DFT results

r²SCAN+U gives Na2Cr(AsO4)(CO3) in P2_1/m, #11 a V/N of 13 Å3/atom.

r²SCAN+U+rVV10 shifted to the HSE06 gap predicts that Tl2VBr4Cl2 in C2/m, #12 has a real part of the refractive index at 589 nm with the electric field 44° off the a axis of 2.74, a refractive index at 589 nm for light polarized at 21° to b of 2.87 and a refractive index at 42° from [001] at a wavelength of 589 nm of 3.26.

DFT-r2SCAN predicts that CaPt2ZnGa in I-4m2, #119 has an enthalpy of formation of -0.8 eV/atom.

DFT-r2SCAN predicts that Ti5Sb3N in P6_3/mcm, #193 has a number of 2p electrons per nitrogen atom in filled states of 4.1 and a band center ε_2p − E_F of occupied N states of -5.16 eV.

DFT-r2SCAN gives Zr9Nb4O3 in P6_3/mmc, #194 a hyperbolic window width of 0.00 eV and an interband ε_2 averaged over 800–2500 nm of 49.

r²SCAN+rVV10 gives C10H6Br2 in Pnma, #62 a number of 2p electrons per carbon atom in filled states of 3.0, a number of 1s electrons per hydrogen atom in filled states of 0.6, a centroid of the occupied H 1s PDOS (E_VBM = 0) of -6.13 eV, a number of 4p electrons per bromine atom in filled states of 5.0 and a centroid of the occupied Br 4p PDOS (E_VBM = 0) of -3.29 eV.

DFT-r2SCAN predicts that Mn4Rh2As3 in Amm2, #38 has a main component V_zz of the EFG tensor at Rh of -1.85 ×10²¹ V/m² and an EFG asymmetry parameter η at the Rh site of 0.86.

r²SCAN+rVV10 predicts that Cs2PdICl3 in Amm2, #38 has an enthalpy of formation of -1.5 eV/atom.

r²SCAN shifted to the HSE06 gap predicts that AcRuTlH6 in P3m1, #156 has a real part of the refractive index at 589 nm with the electric field perpendicular to c of 3.29 and a c-axis refractive index at 589 nm of 3.20.

DFT-r2SCAN predicts that WCo3Ni4 in I4/mmm, #139 has a Ni spin moment magnitude (with SOC) of 0.50 μ_B and a spin contribution to the total magnetic moment with SOC of 6.51 μB per formula unit.

r²SCAN with spin–orbit coupling gives BaAu2GeS4 in C222_1, #20 a spin-splitting energy ΔE (VB) of 0.00 meV, a valence-band spin-splitting coefficient α of 0.20 eV Å, a conduction-band spin splitting Δ_c of 7 meV and a spin-splitting parameter α of the conduction band of 0.28 eV Å.

DFT-r2SCAN gives Ti3Pd2Zn in P4mm, #99 a number of 3d electrons per titanium atom in filled states of 2.9, a band center ε_3d − E_F of occupied Ti states of -1.54 eV, a number of 4d electrons per palladium atom in filled states of 9.3, a band center ε_4d − E_F of occupied Pd states of -3.82 eV, a number of 3d electrons per zinc atom in filled states of 9.9 and a band center ε_3d − E_F of occupied Zn states of -7.47 eV.

DFT-r2SCAN predicts that K2Ba(CO3)2 in R-3m, #166 has a m_e* (∥ ab) of 0.64 mₑ and an electron effective mass along c of 1.1 mₑ.

r²SCAN+rVV10 predicts that Y2Ru in I4/mmm, #139 has a number of 4d electrons per yttrium atom in filled states of 2.0, a band center ε_4d − E_F of occupied Y states of -1.77 eV, a number of 4d electrons per ruthenium atom in filled states of 7.4 and a band center ε_4d − E_F of occupied Ru states of -2.02 eV.

DFT-HSE06 predicts that K3LiZn2F9 in P-3m1, #164 has a calculated energy band gap of 0.0 eV.

DFT-r2SCAN gives Pt7Zn3 in C2/m, #12 an abs. cross section per particle volume (small sphere in water, 400–700 nm) of 13 μm²/μm³ and an abs. cross section per particle volume (small sphere in water, 700–1350 nm) of 3.8 μm²/μm³.

DFT-r2SCAN predicts that La2Pt4Ge3Si in P-4m2, #115 has a mean La Bader volume of 20.8 Å³, a mean Pt Bader volume of 22.8 Å³, a mean Ge Bader volume of 15.3 Å³ and a mean Si Bader volume of 13.2 Å³.

DFT-r2SCAN predicts that Cu5GaGe in Cmcm, #63 has a plasma frequency of 5.98 eV, a Fermi velocity v_F (rms) of 7.73 ×10⁵ m/s, a ρλ of 11.4 ×10⁻¹⁶ Ω m², a minimum plasma energy ħω_p of 5.32 eV, a largest principal plasma frequency of 6.50 eV and a product of bulk resistivity and mean free path (ρ_0λ) along the optimal axis of 9.79 ×10⁻¹⁶ Ω m².

DFT-HSE06 predicts that Cu2GeSe2S in Cmc2_1, #36 has a calculated energy band gap of 1.0 eV.

r²SCAN+rVV10 gives Li2Mg(SeO3)2 in P-3, #147 a m_e* (∥ ab) of 1.5 mₑ and an electron effective mass along c of 1.3 mₑ.

DFT-r2SCAN gives MoRu2Zn in P4/mmm, #123 an unscreened intraband plasma energy of 4.85 eV, a smallest principal Drude plasma energy ħω_p of 2.63 eV, a first (lowest) plasmon energy of 13.04 eV, a solar absorptivity of the opaque material of 39 %, a daylight transmission at 10 nm thickness of 11 % and a hyperbolic window width of 0.05 eV.

DFT-r2SCAN predicts that Ba3Al2Sn3 in Cmcm has an elastic modulus c11 of 60.0 GPa, an elastic modulus c12 of 20.7 GPa, an elastic modulus c13 of 16.3 GPa, an elastic modulus c22 of 45.2 GPa, an elastic modulus c23 of 12.5 GPa and an elastic modulus c33 of 93.2 GPa.

DFT-r2SCAN predicts that NaRaIrH6 in F-43m, #216 has an enthalpy of formation of -0.6 eV/atom.

DFT-r2SCAN gives La2AgAl5 in Cmcm, #63 an ε_1 at 633 nm of -4.5 and a dielectric loss factor ε″ at 633 nm wavelength of 28.